HSE06+D3(BJ)-ATM run on Sn2GeN4 (space group P2_1/m) (remark: doubtful: it includes the strain energy of another functional's geometry) finished: energy of mixing from Ge3N4 and Sn3N4 in the P63/m structure = 37.52 meV/atom